## K$_2$LaPaTe$_4$ (P2/m)
r²SCAN+rVV10 results
enthalpy of formation: -1.43 eV atom⁻¹

## IrNi$_2$Rh (Cm)
r²SCAN results
enthalpy of formation: 0.03 eV atom⁻¹

## Cl$_6$Cs$_2$NaP (Fm$\bar{3}$m)
r²SCAN+rVV10 results
enthalpy of formation: -1.69 eV atom⁻¹

## Cl$_5$CuGeRb$_2$ (Cmc2$_1$)
r²SCAN+rVV10 results
enthalpy of formation: -1.48 eV atom⁻¹

## AgAu (I4$_1$/amd)
r²SCAN results
enthalpy of formation: -0.08 eV atom⁻¹
measured: Ag0.5Au0.5 (alloy, Fm-3m): formation enthalpy -0.95 kcal/mol (solid solution)

## PPtS (P2$_1$3)
r²SCAN results
enthalpy of formation: -0.52 eV atom⁻¹

## Br$_2$CoF$_2$Rb$_2$ (C2/m)
r²SCAN+U+rVV10 results
enthalpy of formation: -2.10 eV atom⁻¹

## CrTeS (P3m1)
r²SCAN+rVV10 results
enthalpy of formation: -0.60 eV atom⁻¹

## Y4Ga6Al7 (Im-3m)
r²SCAN results
enthalpy of formation: -0.49 eV atom⁻¹

## Ge$_2$Sn$_2$Sr$_3$ (Immm)
r²SCAN results
enthalpy of formation: -0.63 eV atom⁻¹

## Ca2PdAuAl4 (Amm2)
r²SCAN results
enthalpy of formation: -0.66 eV atom⁻¹

## C19H13Br2N3O2 (C2/c)
r²SCAN+rVV10 results
enthalpy of formation: -0.09 eV atom⁻¹

## AcO$_6$PuY (P$\bar{3}$1c)
r²SCAN+U results
enthalpy of formation: -3.31 eV atom⁻¹

## AcPa2O6 (P-3m1)
r²SCAN results
enthalpy of formation: -3.91 eV atom⁻¹

## Bi$_2$Ca$_2$Sn (P6$_3$/mmc)
r²SCAN+rVV10 results
enthalpy of formation: -0.65 eV atom⁻¹

## Sc4Ir2Ag (R-3m)
r²SCAN results
enthalpy of formation: -0.77 eV atom⁻¹